Computed values

At the r²SCAN level, an O atom (bonded to 2 In, 1 Ga and 1 Zn; 3.07 Å from the defect) at an O vacancy holding two H (charge +2; as one H on metal and a hydroxyl; the missing O was bonded to 1 Ga and 3 Zn; nearest metals Zn at 1.8 Å, Zn at 1.9 Å, Zn at 2.7 Å, Ga at 3.1 Å and In at 3.4 Å) in amorphous InGaZnO4 (remark: such values missed their lab check; a learned potential made the glass) shows a ¹⁷O NMR quadrupolar coupling parameter C_Q of -1.38 MHz and an electric-field-gradient (EFG) asymmetry η of 0.64.